Calculated properties

C3Hf3N2Zr2 in Cm, boron dopant on a carbon site (B_C) (site 3 of 3), 1-in-9 replacement by DFT (r2SCAN) → lattice constant a 5.674 Å, b 3.277 Å, cell length c 13.54 Å, doped-site bond distance d_avg, averaged over the 6 nearest neighbours 2.337 Å, lattice volume change on a per-atom basis 0.778 %
BeCu in Pm-3m, (110) surface, 9.4 Å film by DFT (LDA) (remark: doubtful: it includes the strain energy of another functional's geometry) → surface energy per unit area 2.17 J m⁻²
SrPb2Ti3O9 in Pm, Sn substituting for Ti (site 2 of 3), 1 in 6 by DFT (PBEsol) → ΔE_sub 4.81 eV
GeTi2(100) surface in P4/nmm, 11.0 Å slab by MACE-MPA-0 (machine-learned potential) → surface energy per unit area 1.92 J m⁻²
CdHgTe4Zn2 in Amm2 by WC → computed max. energy gap near EF 0.513 eV, computed ε(lowest unoccupied) − ε(highest occupied) 0.513 eV
AlAuGa5La in P4mm by r²SCAN-L (remark: doubtful: it includes the strain energy of another functional's geometry) → formation energy -0.40 eV/atom
tetragonal PbTiO3 in P4mm, V substituting for Ti, 25% V by B1WC (remark: doubtful: it relaxed to a cell whose proportions differ from the given one's by over 8%) → computed max. energy gap near EF 2.522 eV, computed ε(lowest unoccupied) − ε(highest occupied) 2.522 eV, total spin moment ms of the cell 1 μ_B, maximum local spin moment 0.956 μ_B
Ni5U in F-43m, palladium dopant on a nickel site (Pd_Ni) (16-fold site), 1-in-20 replacement by DFT (LDA) (remark: doubtful) → total spin moment ms of the cell 0.171 μ_B, maximum local spin moment 0.028 μ_B
CNRuV3 in C2 by SevenNet-l3i5 (machine-learned potential) → average volume per atom 11.0 Å³/atom
Hf2IrPd(010) surface in Cmcm, 9.6 Å slab by DFT (PBEsol) → density of states within about 0.2 eV of the Fermi energy 0.936 states/eV per atom
Ga2GeRh2(10-10) surface in P-3m1, 10.7 Å slab by DFT (PBEsol) → surface energy per unit area 1.64 J m⁻²
MgCdZn2O4 in P2/m by DFT (PBEsol) → computed max. energy gap near EF 0.578 eV, computed ε(lowest unoccupied) − ε(highest occupied) 0.578 eV
Mo4Si8V19Zr in I-4m2 by HSE12 → density of states within about 0.4 eV of the Fermi energy 0.639 states/eV per atom
Br2Cl4KMoRb in C2 by WC → net spin moment 0.22 μB per atom
chalcopyrite AGS, bismuth dopant on a silver site (Bi_Ag), 1-in-8 replacement by hybrid DFT (HSE06) → lattice constant a 5.860 Å, cell length c 10.38 Å, lattice volume change on a per-atom basis 2.287 %
CoTa2 in I4/mcm, lead dopant on a tantalum site (Pb_Ta), Pb doping level: 25% by hybrid DFT (HSE06) → density of states within about 0.4 eV of the Fermi energy 0.541 states/eV per atom